Simulation summary

GGA-PBEsol gives Hg2MgTe4Zn [#25] (under uniaxial strain of -2% in the [001] direction) a volume of 32 Å³/atom.
GGA-PBEsol predicts that MoSnTi2 [#131] (remark: doubtful: the cell is unstable against strain in DFT) has an elastic constant C11 of -46.22 GPa, an elastic constant C12 of 403.4 GPa, an elastic constant C13 of 107.2 GPa, an elastic constant C33 of 283.9 GPa and an elastic constant C44 of 10.88 GPa.
PET-OMat-S (machine-learned potential) predicts that GaSn2Ti3Zr3 [#189] has a lowest optical phonon at the zone centre (negative if imaginary) of 104.4 cm⁻¹.
SevenNet-0 (machine-learned potential) predicts that Co2Ga4IrPd [#5] (remark: doubtful: the cells may differ in a second way, such as a distortion that only some of them made, so their differences needn't come from the stated change) has an energy relative to the R-3m order of -0.221 meV/atom.
PET-OMat-S (machine-learned potential) predicts that HgMg2Se4Zn [#160] (remark: without LO-TO splitting) has a top optical phonon of 306 cm-1.
r²SCAN gives GaSbSc2 [#63] (under uniaxial strain of -2.4% in the [001] direction) a density of states within about 0.2 eV of the Fermi level of 0.444 states/eV per atom, an energy relative to the unstrained cell of 4.199 meV/atom and a uniaxial stress, positive in tension of -2.250 GPa.
PBEsol+DMFT gives Au2Mn [#12] a largest lasting moment of a d shell in the paramagnet of 3.928 μB and a largest instantaneous moment of a d shell of 4.003 μB.
GGA-PBEsol gives Br3KYb [#221] (remark: doubtful) a hole mass (harmonic mean over directions) of 1.282 m_e.